Computed values

* Pt2 Sc1 Zn1 (I4/mmm, tetragonal), -0.75% uniaxial strain along [100]: r2SCAN+SOC average DOS within approximately ±0.2 eV of the Fermi level 0.295 states/eV per atom, mean carrier speed at the Fermi energy 7.168 10⁵ m/s, strain-induced change in total energy 0.372 meV/atom, uniaxial normal stress (compression negative) -0.969 GPa
* Li2ScMnSe4 (P2/m): r2SCAN formation energy -1.41 eV per atom